formula  system  functional  remark  Gibbs energy of activation at 80 °C taken as the largest increase from the reactants or any preceding minimum [kJ/mol]  log₁₀(k_TST/s⁻¹) per bond (80 °C, [etchant] = 1 M)
aqueous cleavage of the Si-N bond of Si(OPO(OH)2)(OH)2-NHSiH3 (a cluster model of nitride in phosphoric acid) by F⁻  3 further explicit waters, etchant at 1 mol/L, associative path  ωB97M-V/SMD//B3LYP-D4  this method missed its lab check; the change with temperature is unreliable; ωB97M-V's Si-N barriers are far below those from measured etch rates  39.0  7.1